Calculated properties

Calculations on one V atom on a free-standing trigonal-prismatic (1H) WSe2 monolayer missing two adjacent Se atoms from its upper face with rev-vdW-DF2 on r2SCAN+rVV10 geometries (remark: not checked against measurements) yield a through-layer migration barrier for an atom landing on the upper face, relative to its landing site of 2.64 eV and a permeation barrier through the sheet from the lower side, relative to the adsorption site where the atom lands of 0.20 eV.

With HSE06+rVV10 on r2SCAN+rVV10 geometries, we obtain for Y single atom + V_S(top) in free-standing 1T-TiS2 monolayer (remark: not checked against measurements) a through-layer migration barrier for an atom landing on the upper face, relative to its landing site of 1.48 eV and a permeation barrier through the sheet from the lower side, relative to the adsorption site where the atom lands of 1.85 eV.

Calculations on single Cs atom on free-standing ML 1H-MoSe2 with a pair of nearest-neighbour vacant Se columns with rev-vdW-DF2 on r2SCAN+rVV10 geometries (remark: not checked against measurements) yield a penetration barrier through the sheet from the landing site of 2.83 eV.

Calculations on Hf adatom on a free-standing 1T-TiS2 monolayer with a nearest-neighbour S divacancy across the layer, one vacancy in the top and one in the bottom face with HSE06+rVV10 on r2SCAN+rVV10 geometries (remark: not checked against measurements; the empty opening is metastable; a trap on the path costs more to leave) yield a penetration barrier through the sheet from the landing site of 0.23 eV.

Calculations on one P atom on unsupported pristine monolayer WS2 in the 1H phase with RPBE-D3(0) on r2SCAN+rVV10 geometries (remark: r2SCAN+rVV10 missed the one such barrier measured; the atom probably desorbs more easily than it passes; partly strain, at r2SCAN+rVV10's lattice constant) yield a penetration barrier through the sheet from the landing site of 4.14 eV.

Calculations on Cd adatom on free-standing 1H-WSe2 monolayer with a WSe_3 vacancy cut from the upper face, one W removed with three of its Se neighbours with rev-vdW-DF2 on r2SCAN+rVV10 geometries (remark: not checked against measurements; leaving the opening costs more) yield a through-layer migration barrier for an atom landing on the upper face, relative to its landing site of 0.47 eV and a permeation barrier through the sheet from the lower side, relative to the adsorption site where the atom lands of 0.29 eV.

With r2SCAN+rVV10, we obtain for one Zr atom on free-standing monolayer GaSe with one Se vacancy in the upper face (remark: not checked against measurements; a trap on the path costs more to leave; from below, a trap on the path costs more to leave; assumes that the spin changes freely) a through-layer migration barrier for an atom landing on the upper face, relative to its landing site of 2.17 eV and a permeation barrier through the sheet from the lower side, relative to the adsorption site where the atom lands of 0.21 eV.

With r2SCAN+rVV10, we obtain for one Se atom on free-standing graphene with a divacancy rebuilt as three pentagons and three heptagons (remark: r2SCAN+rVV10 missed the one such barrier measured; bonds of the sheet break open; the atom probably desorbs more easily than it passes) a penetration barrier through the sheet from the landing site of 4.65 eV.

Calculations on single Zr atom on S-deficient freestanding monolayer 1H-WS2, two neighbouring S atoms removed from the top surface with rev-vdW-DF2 on r2SCAN+rVV10 geometries (remark: not checked against measurements; from below, a trap on the path costs more to leave) yield a through-layer migration barrier for an atom landing on the upper face, relative to its landing site of 4.74 eV and a permeation barrier through the sheet from the lower side, relative to the adsorption site where the atom lands of 1.40 eV.

Calculations on one H atom on free-standing monolayer h-BN with a single B vacancy with RPBE-D3(0) on r2SCAN+rVV10 geometries (remark: r2SCAN+rVV10 missed the one such barrier measured; the top is no saddle, but the path's highest minimum; only between two bound sites, not for getting free; leaving the opening costs more; partly strain, at r2SCAN+rVV10's lattice constant) yield a penetration barrier through the sheet from the landing site of 0.00 eV.

Calculations on lone rhenium atom on a free-standing one-layer 1H-NbS2 membrane with one vacant S column (two S atoms missing) with rev-vdW-DF2 (remark: not checked against measurements) yield a penetration barrier through the sheet from the landing site of 2.04 eV.

Calculations on isolated Ni atom on free-standing monolayer h-BN with a four-atom hole (one N and its 3 neighbours) passivated by one H on each of its 6 rim atoms with rev-vdW-DF2 on r2SCAN+rVV10 geometries (remark: not checked against measurements; assumes that the spin changes freely) yield a penetration barrier through the sheet from the landing site of 0.09 eV.

With HSE06+rVV10 on r2SCAN+rVV10 geometries, we obtain for one In atom on free-standing monolayer 1H-MoS2 with two S vacancies, one in each face and as close as they can be, at 4% biaxial tension (remark: not checked against measurements; the saddle is unconfirmed; assumes that the spin changes freely) a penetration barrier through the sheet from the landing site of 0.92 eV.

Calculations on single Cs atom on freestanding h-BN monolayer with a 21.8° tilt grain boundary of pentagon-heptagon (5-7) pairs containing N-N bonds with RPBE on r2SCAN+rVV10 geometries (remark: not checked against measurements; from below, a trap on the path costs more to leave) yield a through-layer migration barrier for an atom landing on the upper face, relative to its landing site of 8.70 eV and a permeation barrier through the sheet from the lower side, relative to the adsorption site where the atom lands of 8.77 eV.

With RPBE on r2SCAN+rVV10 geometries, we obtain for one Hf atom on free-standing monolayer 1T-HfS2 with two S vacancies, one in each face and as close as they can be (remark: not checked against measurements; a trap on the path costs more to leave; assumes that the spin changes freely) a penetration barrier through the sheet from the landing site of 1.59 eV.

Calculations on Cd single atom on pristine 1T-phase TiS2 monolayer, free-standing with RPBE on r2SCAN+rVV10 geometries (remark: not checked against measurements) yield a penetration barrier through the sheet from the landing site of 3.13 eV.

Calculations on one S atom on free-standing graphene with a six-atom hole (one ring) whose 6 rim atoms each carry one H with HSE06-D3(BJ) on r2SCAN+rVV10 geometries (remark: r2SCAN+rVV10 missed the one such barrier measured; a trap on the path costs more to leave; partly strain, at r2SCAN+rVV10's lattice constant) yield a penetration barrier through the sheet from the landing site of 1.39 eV.

With r2SCAN+rVV10, we obtain for Sr single atom on defective free-standing 1H-MoSe2 monolayer with one missing Mo atom (remark: not checked against measurements; a trap on the path costs more to leave; leaving the opening costs more) a penetration barrier through the sheet from the landing site of 0.92 eV.

With RPBE on r2SCAN+rVV10 geometries, we obtain for one Fe atom on a free-standing 1H-MoSe2 sheet missing one complete MoSe_6 trigonal prism (remark: not checked against measurements; the empty opening is metastable; a trap on the path costs more to leave; assumes that the spin changes freely; leaving the opening costs more) a penetration barrier through the sheet from the landing site of 0.09 eV.

With rev-vdW-DF2 on r2SCAN+rVV10 geometries, we obtain for single Ga atom on a suspended 1T-PtSe2 monolayer containing a single Pt vacancy (remark: not checked against measurements; a trap on the path costs more to leave; from below, a trap on the path costs more to leave; leaving the opening costs more) a through-layer migration barrier for an atom landing on the upper face, relative to its landing site of 0.02 eV and a permeation barrier through the sheet from the lower side, relative to the adsorption site where the atom lands of 1.13 eV.

With r2SCAN+rVV10, we obtain for single V atom on freestanding monolayer 1H-WS2 with one W and three adjacent S atoms removed from the upper face (remark: not checked against measurements; the atom falls into the opening, which then holds it; a hop in from further out wasn't calculated; leaving the opening costs more) a through-layer migration barrier for an atom landing on the upper face, relative to its landing site of 0.00 eV and a permeation barrier through the sheet from the lower side, relative to the adsorption site where the atom lands of 0.00 eV.

With rev-vdW-DF2 on r2SCAN+rVV10 geometries, we obtain for one P atom on free-standing monolayer h-BN with a single B vacancy whose 3 rim atoms are replaced by O (remark: r2SCAN+rVV10 missed the one such barrier measured; bonds of the sheet break open; the atom probably desorbs more easily than it passes; assumes that the spin changes freely; partly strain, at r2SCAN+rVV10's lattice constant) a penetration barrier through the sheet from the landing site of 1.94 eV.

Calculations on one Nb atom on free-standing monolayer 1H-MoS2 with Nb in place of one Mo with RPBE on r2SCAN+rVV10 geometries (remark: not checked against measurements; a trap on the path costs more to leave; assumes that the spin changes freely) yield a penetration barrier through the sheet from the landing site of 2.72 eV.

With RPBE-D3(0) on r2SCAN+rVV10 geometries, we obtain for one Br atom on unsupported pristine monolayer WSe2 in the 1H phase (remark: r2SCAN+rVV10 missed the one such barrier measured; bonds of the sheet break open; new bonds form within the sheet; the atom probably desorbs more easily than it passes; partly strain, at r2SCAN+rVV10's lattice constant) a penetration barrier through the sheet from the landing site of 8.07 eV.

With HSE06+rVV10 on r2SCAN+rVV10 geometries, we obtain for Mg single atom on defective free-standing 1H-MoTe2 monolayer with one missing Mo atom (remark: not checked against measurements; leaving the opening costs more) a penetration barrier through the sheet from the landing site of 0.00 eV.

With rev-vdW-DF2 on r2SCAN+rVV10 geometries, we obtain for one V atom on a substrate-free 1T-TiS2 single layer with an isolated S vacancy in the upper atomic plane of S (remark: not checked against measurements; a trap on the path costs more to leave; assumes that the spin changes freely) a through-layer migration barrier for an atom landing on the upper face, relative to its landing site of 0.42 eV and a permeation barrier through the sheet from the lower side, relative to the adsorption site where the atom lands of 0.91 eV.

With HSE06-D3(BJ) on r2SCAN+rVV10 geometries, we obtain for 1H-WSe2 monolayer (free-standing) with two nearest-possible Se vacancies on opposite faces, plus one P atom (remark: r2SCAN+rVV10 missed the one such barrier measured; bonds of the sheet break open; only between two bound sites, not for getting free; leaving the opening costs more; partly strain, at r2SCAN+rVV10's lattice constant) a penetration barrier through the sheet from the landing site of 1.23 eV.

Calculations on one Nb atom on free-standing monolayer 1H-WSe2 with a vacancy of one W and all its six Se neighbours with r2SCAN+rVV10 (remark: not checked against measurements; the top is a crossing of two electronic states; the empty opening is metastable; leaving the opening costs more) yield a penetration barrier through the sheet from the landing site of 0.55 eV.

With RPBE on r2SCAN+rVV10 geometries, we obtain for one Sc atom on free-standing monolayer 1H-MoTe2 with one Mo vacancy (remark: not checked against measurements; a trap on the path costs more to leave; leaving the opening costs more) a penetration barrier through the sheet from the landing site of 0.23 eV.

With RPBE on r2SCAN+rVV10 geometries, we obtain for Mg adatom on free-standing 1H-MoSe2 monolayer with a MoSe_3 vacancy cut from the upper face, one Mo removed with three of its Se neighbours (remark: not checked against measurements; leaving the opening costs more) a through-layer migration barrier for an atom landing on the upper face, relative to its landing site of 0.31 eV and a permeation barrier through the sheet from the lower side, relative to the adsorption site where the atom lands of 0.02 eV.

With rev-vdW-DF2 on r2SCAN+rVV10 geometries, we obtain for one Ca atom on free-standing graphene with a divacancy whose 4 rim atoms are replaced by N and O in turn (remark: not checked against measurements; leaving the opening costs more) a penetration barrier through the sheet from the landing site of 1.37 eV.

Calculations on Y single atom on defective free-standing 1H-MoTe2 monolayer with one missing Mo atom with r2SCAN+rVV10 (remark: not checked against measurements; a trap on the path costs more to leave; leaving the opening costs more) yield a penetration barrier through the sheet from the landing site of 0.47 eV.